4H-silicon carbide, phosphorus on the silicon site neighboring hydrogen at an interstitial site (P_Si–Hᵢ) / DFT-HSE06 (remark: shallow levels aren't counted) / max. stable charge state: 2 e / lowest stable q: 0 e